Calculated properties

## MgZrAuPd (space group F4̄3m, #216)
PET-OMat-S (machine-learned potential) results
longitudinal wave speed c_L in a polycrystal: 3.974 km/s
v_t (polycrystal): 1.633 km/s
θ_D from the mean sound velocity: 208.5 K

## Nb₄Se₃S₅ (space group Cm, #8)
LDA results
remark: doubtful: it includes the strain energy of another functional's geometry
enthalpy of formation: -1.0 eV per atom

## HfTi5Mo2Ga4 (space group C2/m)
r2SCAN+SOC results
volume per atom: 16 A^3/atom

## ZrHf₂O₆ (space group Cm, #8)
MACE-MPA-0 (machine-learned potential) results
enthalpy of formation: -3.5 eV per atom

## PdPtCl₆ (space group R3̄, #148)
PBEsol results
remark: without LO-TO splitting
highest-frequency Γ mode without LO–TO splitting: 309 cm⁻¹

## Mg₂VO₃ (space group C2/m, #12)
HSE06 results
magnetization M: 0.0 μ_B/atom

## Cd₂MnTe₃ (space group P6₃mc, #186)
HISS results
remark: not the ground state
magnetization M: 0.8 μ_B/atom

## FrCs3Br4 (space group Cmmm)
r²SCAN results
lattice parameter a: 10.40 angstrom
unit-cell parameter b: 14.71 angstrom
c: 5.201 angstrom
ρ_calc: 3.927 g/cc
mean nearest-neighbour distance: 3.663 angstrom

## Y₄Sc₂WO₁₂ (space group P1, #1)
HISS results
Hill-averaged shear modulus G_H: 77.07 GPa
E_Hill: 200.0 GPa
highest zone-center phonon frequency of the computed cell: 864.9 cm⁻¹
mixing enthalpy with respect to R3̄ Sc₆WO₁₂ and R3̄ Y₆WO₁₂: 11.96 meV per atom
polycrystalline Poisson's ratio ν (Hill average): 0.297
longitudinal wave speed c_L in a polycrystal: 6.870 km/s

## CsCdAs (space group C2/m)
r²SCAN results
⟨d_NN⟩ (Cd site, 5-fold coordination): 2.791 angstrom

## Ta₂CrRu (space group Fm3̄m, #225)
PBEsol results
volume per atom: 15 A^3/atom

## Sc₃GaAl₂N₆ (space group P3̄m1, #164)
PBEsol results
elastic stiffness coefficient c13: 99.22 GPa
elastic stiffness coefficient c33: 480.9 GPa
elastic stiffness coefficient c44: 117.2 GPa
polycrystalline Poisson's ratio ν (Hill average): 0.248
longitudinal wave speed c_L in a polycrystal: 9.312 km/s
v_t (polycrystal): 5.393 km/s